DFT results

formula, case, functional, remark, Bader charge on Ge in the ground state [e]
unpassivated germanium (100) in the p(2×2) tilted-dimer structure, "surface Ge atom (bonded to 4 Ge, and to W of the adsorbate; 1.9 Å below the adsorbate-free surface's top heavy atom) beside the adsorbed product of the step WF5* → WF4* + F* (earlier: WF6 dissociates at its bond to F), coverage 0.78 per nm²", r2SCAN on r2SCAN+rVV10 geometries, the product may have lower forms, -0.20